Within HSE06, AlI₅In₂ (C2/m) is found to have a calculated band gap Eg of 3.15 eV.
HfGe2O6 (Pbcn) was studied in G0W0 from r²SCAN (with r²SCAN's spin-orbit coupling added), where its calculated lowest direct energy gap at the G0W0 level including spin–orbit interaction equals 5.44 eV and its calculated G0W0+SOC direct–fundamental gap difference equals 0.00 eV.